Calculated properties

crystal; functional; remark; result
one Ta atom on free-standing monolayer h-BN with a 21.8° tilt boundary of pentagons and heptagons, with B-B bonds; HSE06+rVV10 on r2SCAN+rVV10 geometries; not checked against measurements; "energy barrier for penetration through the sheet from above, measured from the landing site 1.97 eV; E_a for penetration of the sheet from below, from the landing site 1.97 eV"
one Hf atom on a free-standing trigonal-prismatic (1H) MoSe2 monolayer missing one Se atom from its upper face; rev-vdW-DF2 on r2SCAN+rVV10 geometries; "not checked against measurements; from below, a trap on the path costs more to leave; the highest hop lies on one face, not in the crossing; assumes that the spin changes freely; leaving the opening costs more"; energy barrier for penetration through the sheet from above, measured from the landing site 4.24 eV
single Ti atom on unsupported graphene with a six-carbon hole (one ring) functionalized with F, one per rim atom on all 6 rim atoms; RPBE on r2SCAN+rVV10 geometries; "not checked against measurements; a trap on the path costs more to leave"; out-of-plane migration barrier through the layer from the landing site 0.44 eV
one Ag atom on free-standing monolayer 1H-WS2 with a vacancy of one W and three of its S neighbours (cut from the upper face); rev-vdW-DF2 on r2SCAN+rVV10 geometries; "not checked against measurements; leaving the opening costs more"; "energy barrier for penetration through the sheet from above, measured from the landing site 0.44 eV; E_a for penetration of the sheet from below, from the landing site 0.40 eV"
one Nb atom on free-standing graphene with a single C vacancy; rev-vdW-DF2 on r2SCAN+rVV10 geometries; "not checked against measurements; leaving the opening costs more"; out-of-plane migration barrier through the layer from the landing site 4.07 eV
Ir adatom on a free-standing 1T-TiS2 monolayer containing a single top-layer S vacancy; r2SCAN+rVV10; "not checked against measurements; assumes that the spin changes freely"; "energy barrier for penetration through the sheet from above, measured from the landing site 1.10 eV; E_a for penetration of the sheet from below, from the landing site 1.75 eV"
one Zn atom on free-standing pristine monolayer 1H-MoS2; RPBE on r2SCAN+rVV10 geometries; not checked against measurements; out-of-plane migration barrier through the layer from the landing site 6.06 eV
one V atom on free-standing monolayer 1H-MoS2 with one S vacancy in the upper face; RPBE on r2SCAN+rVV10 geometries; not checked against measurements; "energy barrier for penetration through the sheet from above, measured from the landing site 3.40 eV; E_a for penetration of the sheet from below, from the landing site 1.98 eV"
Cs single atom on free-standing 1L h-BN with a four-atom vacancy cluster (one N plus three neighbours) whose 6 rim atoms are substituted by O; RPBE on r2SCAN+rVV10 geometries; not checked against measurements; out-of-plane migration barrier through the layer from the landing site 2.05 eV
Ga adatom on free-standing 1H-MoS2 monolayer with a θ = 21.8° 5-7 tilt GB featuring Mo-Mo bonds; HSE06+rVV10 on r2SCAN+rVV10 geometries; "not checked against measurements; assumes that the spin changes freely; leaving the opening costs more"; out-of-plane migration barrier through the layer from the landing site 0.34 eV
Ru adatom on free-standing 1L 1H-WSe2 with one V_W point defect; HSE06+rVV10 on r2SCAN+rVV10 geometries; "not checked against measurements; the saddle is unconfirmed; a trap on the path costs more to leave; from below, a trap on the path costs more to leave; leaving the opening costs more"; "energy barrier for penetration through the sheet from above, measured from the landing site 0.36 eV; E_a for penetration of the sheet from below, from the landing site 0.36 eV"
Ir single atom on suspended monolayer h-BN with a single V_N defect; HSE06+rVV10 on r2SCAN+rVV10 geometries; "not checked against measurements; leaving the opening costs more"; "energy barrier for penetration through the sheet from above, measured from the landing site 4.26 eV; E_a for penetration of the sheet from below, from the landing site 4.26 eV"
single W atom on freestanding monolayer 1H-TaS2 with an O_S substitutional defect in the upper face; rev-vdW-DF2; not checked against measurements; "energy barrier for penetration through the sheet from above, measured from the landing site 2.78 eV; E_a for penetration of the sheet from below, from the landing site 3.03 eV"
one W atom on a free-standing 1H-MoTe2 monolayer with a top-bottom Te vacancy pair at the closest possible separation; HSE06+rVV10 on r2SCAN+rVV10 geometries; "not checked against measurements; the top is a crossing of two electronic states; leaving the opening costs more"; out-of-plane migration barrier through the layer from the landing site 1.01 eV
single niobium adatom on suspended monolayer HfS2 (1T polytype) without defects; rev-vdW-DF2 on r2SCAN+rVV10 geometries; not checked against measurements; out-of-plane migration barrier through the layer from the landing site 2.69 eV
Mg on pristine free-standing 1L h-BN (single atom); HSE06+rVV10 on r2SCAN+rVV10 geometries; not checked against measurements; out-of-plane migration barrier through the layer from the landing site 6.97 eV